## AlN (P63mc) with Si on 2.78% of the Al sites (1.3×10²¹ cm⁻³), periodic array of neutral dopants, at the undoped r2SCAN lattice, site symmetry m, no spin-orbit coupling
TASK on r2SCAN geometries results
remark: not checked against measurements; another form is close in energy, and other methods may prefer it
magnetic moment per impurity atom: 1 μB
local spin moment m_Si: 0.12 μB
moment carried by the atoms neighbouring silicon: 0.12 μB

## BP (F-43m) with O on 3.12% of the P sites (1.3×10²¹ cm⁻³), periodic array of neutral dopants, at the undoped r2SCAN lattice, site symmetry 3m, no spin-orbit coupling
TASK on r2SCAN geometries results
remark: not checked against measurements
magnetic moment per impurity atom: 1 μB
local spin moment m_O: 0.03 μB
moment carried by the atoms neighbouring oxygen: 0.35 μB

## 2H-MoS2 (P63/mmc) with I on 2.08% of the S sites (7.7×10²⁰ cm⁻³), bulk layered crystal, periodic array of neutral dopants, at the undoped r2SCAN+rVV10 lattice, no spin-orbit coupling
TASK on r2SCAN+rVV10 geometries results
remark: not checked against measurements; its carriers are neither clearly free nor bound
magnetic moment per impurity atom: 0.88 μB
local spin moment m_I: 0.05 μB
moment carried by the atoms neighbouring iodine: 0.71 μB

## 4H-SiC (P63mc) with Mn on 2.78% of the Si sites (1.3×10²¹ cm⁻³), periodic array of neutral dopants, site beside 4 C (quasi-cubic), at the undoped r2SCAN lattice, site symmetry 3m, no spin-orbit coupling
r²SCAN results
remark: not checked against measurements; another form is close in energy, and other methods may prefer it
magnetic moment per impurity atom: 3 μB
local spin moment m_Mn: 2.99 μB
moment carried by the atoms neighbouring manganese: -0.25 μB

## Sn-doped InP (F-43m, 3.1×10²⁰ cm⁻³, 1.56% of P sites substituted), neutral dopants in a periodic supercell, lattice constants fixed at the undoped r2SCAN+rVV10 values, without SOC
TASK on r2SCAN geometries results
remark: not checked against measurements; its carriers are neither clearly free nor bound
magnetic moment per impurity atom: 0.87 μB
local spin moment m_Sn: 0.17 μB
moment carried by the atoms neighbouring tin: 0.08 μB

## 4H polytype of SiC (P6₃mc) in which vanadium occupies 1.56% of the silicon sites (7.6×10²⁰ dopants per cm³), periodic neutral impurity centers of C_1h symmetry, pseudo-cubic site with a first shell of 4 C, pristine r2SCAN lattice vectors, non-SOC calculation
HSE06 on r2SCAN geometries results
remark: not checked against measurements; another form is close in energy, and other methods may prefer it
magnetic moment per impurity atom: 1 μB
local spin moment m_V: 1.01 μB
moment carried by the atoms neighbouring vanadium: -0.09 μB

## 2H-MoS₂ (P63/mmc) substitutionally doped with tin to 7.7×10²⁰ cm⁻³ (4.17% of the molybdenum sites), bulk layered crystal, periodic neutral dopants, undoped r2SCAN+rVV10 lattice, site symmetry mm2, no SOC
TASK on r2SCAN+rVV10 geometries results
remark: not checked against measurements; another form is close in energy, and other methods may prefer it; its carriers are neither clearly free nor bound
magnetic moment per impurity atom: 1.99 μB
local spin moment m_Sn: 0.04 μB
moment carried by the atoms neighbouring tin: 0.00 μB

## bulk Si (Fd-3m) containing Zn_Si defects at a site fraction of 1.56% (7.7×10²⁰ cm⁻³), without spin-orbit coupling, periodic arrangement of neutral dopant atoms, undoped bulk r2SCAN cell dimensions
LAK on r2SCAN geometries results
remark: not checked against measurements; its carriers are neither clearly free nor bound
magnetic moment per impurity atom: 0.90 μB
local spin moment m_Zn: 0.08 μB
moment carried by the atoms neighbouring zinc: 0.16 μB

## Ce-doped MgZnO₂ (Pmc2₁) with 3.12% of the Zn sites replaced by Ce (6.6×10²⁰ cm⁻³), ordered alloy supercell, periodic charge-neutral doping, pristine r2SCAN lattice constants, SOC not included
TASK on r2SCAN geometries results
remark: not checked against measurements
magnetic moment per impurity atom: 1.03 μB
local spin moment m_Ce: 0.96 μB
moment carried by the atoms neighbouring cerium: -0.05 μB

## Zn₂SnO₄ (P₄₁₂₂) with Ti/(Ti+Zn) = 3.12% (7.7×10²⁰ cm⁻³), neutral impurity under periodic boundary conditions, site surrounded by 6 O, cell held at the undoped r2SCAN lattice, without spin-orbit coupling
TASK on r2SCAN geometries results
remark: not checked against measurements
magnetic moment per impurity atom: 1 μB
local spin moment m_Ti: 0.92 μB
moment carried by the atoms neighbouring titanium: -0.10 μB

## cubic BN (F-43m) with Cd on 6.25% of the B sites (5.3×10²¹ cm⁻³), periodic array of neutral dopants, at the undoped r2SCAN lattice, no spin-orbit coupling
TASK on r2SCAN geometries results
remark: not checked against measurements; its carriers are neither clearly free nor bound
magnetic moment per impurity atom: 0.98 μB
local spin moment m_Cd: 0.13 μB
moment carried by the atoms neighbouring cadmium: 0.48 μB

## 2H-MoTe₂ (P63/mmc) substitutionally doped with nitrogen to 5.4×10²⁰ cm⁻³ (2.08% of the tellurium sites), bulk layered material, ordered neutral dopants, lattice constants fixed at pristine r2SCAN+rVV10 values, SOC neglected
r2SCAN on r2SCAN+rVV10 geometries results
remark: not checked against measurements; its carriers are neither clearly free nor bound
magnetic moment per impurity atom: 0.67 μB
local spin moment m_N: 0.08 μB
moment carried by the atoms neighbouring nitrogen: -0.02 μB